According to r²SCAN, Ba2Ga2Zn (Immm) has a 4p orbital population per Ga atom (occupied states) of 3.1 and a band center ε_4p − EF of occupied Ga states of -1.74 eV.
At the r²SCAN level, Al9Fe2 (P21/c) shows a 3d orbital population per Fe atom (occupied states) of 7.2, a band center ε_3d − EF of occupied Fe states of -1.68 eV, a 3p orbital population per Al atom (occupied states) of 2.1 and a band center ε_3p − EF of occupied Al states of -3.98 eV.
At the r²SCAN level, Bi2O4SeY (P4/mmm) shows a 2p orbital population per O atom (occupied states) of 5.0, a band center ε_2p − EF of occupied O states of -2.70 eV, a 4p orbital population per Se atom (occupied states) of 4.6 and a band center ε_4p − EF of occupied Se states of -1.11 eV.
According to r²SCAN, Au2BaCaSr (C2/m) has a 5p orbital population per Ba atom (occupied states) of 6.0, a band center ε_5p − EF of occupied Ba states of -14.43 eV, a 5d orbital population per Au atom (occupied states) of 9.9 and a band center ε_5d − EF of occupied Au states of -4.86 eV.
At the r²SCAN level, BaOSZn (Cmcm) shows a 3p orbital population per S atom (occupied states) of 5.3 and a centre of gravity of the occupied S 3p states with respect to the top of the valence band of -1.92 eV.
According to r²SCAN+rVV10, C2H8FN4O4P (Cc) has a 2p orbital population per C atom (occupied states) of 1.8, a centre of gravity of the occupied C 2p states with respect to the top of the valence band of -5.94 eV, a 1s orbital population per H atom (occupied states) of 0.5, a centre of gravity of the occupied H 1s states with respect to the top of the valence band of -7.35 eV, a 3p orbital population per P atom (occupied states) of 1.1 and a centre of gravity of the occupied P 3p states with respect to the top of the valence band of -5.21 eV.
According to r²SCAN, AuInNb4 (Cmmm) has a 4d orbital population per Nb atom (occupied states) of 4.2, a band center ε_4d − EF of occupied Nb states of -1.94 eV, a 5d orbital population per Au atom (occupied states) of 9.5, a band center ε_5d − EF of occupied Au states of -5.45 eV, a 5s orbital population per In atom (occupied states) of 1.1 and a band center ε_5s − EF of occupied In states of -6.45 eV.
According to r²SCAN+rVV10, Br2MoO2 (Cc) has a 4d orbital population per Mo atom (occupied states) of 3.6, a centre of gravity of the occupied Mo 4d states with respect to the top of the valence band of -4.47 eV, a 2p orbital population per O atom (occupied states) of 4.6, a centre of gravity of the occupied O 2p states with respect to the top of the valence band of -3.97 eV, a 4p orbital population per Br atom (occupied states) of 5.2 and a centre of gravity of the occupied Br 4p states with respect to the top of the valence band of -1.30 eV.
According to r²SCAN, AgInMgY (F-43m) has a 5p orbital population per In atom (occupied states) of 2.9 and a band center ε_5p − EF of occupied In states of -2.32 eV.
At the r²SCAN level, GeRh2Sn (Pmmn) shows a 4s orbital population per Ge atom (occupied states) of 1.4, a band center ε_4s − EF of occupied Ge states of -9.44 eV, a 4p orbital population per Ge atom (occupied states) of 2.5 and a band center ε_4p − EF of occupied Ge states of -4.17 eV.
At the r²SCAN level, B2CrFe (Pmc21) shows a 3d orbital population per Cr atom (occupied states) of 5.2, a band center ε_3d − EF of occupied Cr states of -2.66 eV, a 3d orbital population per Fe atom (occupied states) of 6.7, a band center ε_3d − EF of occupied Fe states of -3.05 eV, a 2p orbital population per B atom (occupied states) of 2.6 and a band center ε_2p − EF of occupied B states of -5.36 eV.
At the r²SCAN+rVV10 level, C10H9CdNO8 (P-1) shows a 2p orbital population per N atom (occupied states) of 2.9, a centre of gravity of the occupied N 2p states with respect to the top of the valence band of -6.21 eV, a 1s orbital population per H atom (occupied states) of 0.6, a centre of gravity of the occupied H 1s states with respect to the top of the valence band of -5.84 eV, a 4d orbital population per Cd atom (occupied states) of 10 and a centre of gravity of the occupied Cd 4d states with respect to the top of the valence band of -5.79 eV.